Calculated properties

(301) NbRh₄Pt₄ surface (space group I4/mmm); DFT (r2SCAN); vacuum work function 5.14 eV
(116) Hf₂Zn surface (space group I4/mmm); DFT (r2SCAN); vacuum work function 3.57 eV
CaRu2Ga3 (space group Cmcm), (110) surface; DFT (r2SCAN); vacuum work function 3.87 eV
(110) Ca₂Ga₇Ge surface (space group P4̄m2); DFT (r2SCAN); vacuum work function 3.80 eV
(010) delta-FeAl₃Si₂ surface (space group Pbcn), NSP calculation; DFT (r2SCAN); vacuum work function 4.32 eV
ZrMoN2 (space group Pnma), (111) surface; DFT (r2SCAN); vacuum work function 3.61 eV
(112) PdAu₃ surface (space group I4/mmm); DFT (r2SCAN); vacuum work function 5.20 eV
(101̄2) Ti₂Ni₃Zn surface (space group P3̄m1); DFT (r2SCAN); vacuum work function 4.17 eV
(118) Ni₇AlAs₂ surface (space group I4/mmm), NSP calculation; DFT (r2SCAN); vacuum work function 4.95 eV
(331) Laves phase RbBi₂ surface; DFT (r2SCAN); vacuum work function 2.89 eV
(111̄) Sc₅O₆ surface (space group C2/m); DFT (r2SCAN); vacuum work function 2.96 eV
Y4AuAl12 (space group Im-3m), (111) surface; DFT (r2SCAN); vacuum work function 4.28 eV
(111) tetragonal diiron boride surface; DFT (r2SCAN); vacuum work function 4.31 eV [experiment: Fe2B (I4/mcm): work function = 3.3 eV]
(210) orthorhombic platinum silicide surface (space group Pnma); DFT (r2SCAN); vacuum work function 5.23 eV [experiment: PtSi (Pnma): work function = 4.97 eV]
(100) Ti₂Pd₂Cu surface (space group Cmcm); DFT (r2SCAN); vacuum work function 4.63 eV
(303̄1) CaCu5-type YNi₅ surface; DFT (r2SCAN); vacuum work function 3.96 eV